Calculated properties

Compound  Space group  System  Method  Remark  Wavenumber of the lowest-lying optical phonon at the Brillouin zone centre (negative if imaginary) [cm⁻¹]
In3Li5O4  C2/m  -  MACE-MPA-0 (machine-learned potential)  doubtful: it relaxed to a cell whose proportions differ from the given one's by over 8%  -229.8
Al2AsSb  P3m1  -  PET-OMat-S (machine-learned potential)  -  59.37
HfSSe  C2/m  -  PBE+D3(BJ)  -  55.09
RuNiAl2  P4/mmm  ε_biax = +3% in the (001) plane, all other strains zero  DFT-PBEsol  -  144.2